Simulation summary

At the GGA-PBEsol level, FeCo2Ni (R3m) shows a net moment of 1.60 μB/atom.
At the GGA-PBE level, a film, in (101) orientation, of CaFe₂P₂ (thickness of about 7 Å, with substitution of the outermost P by As) shows a net moment of 0.33 μB/atom.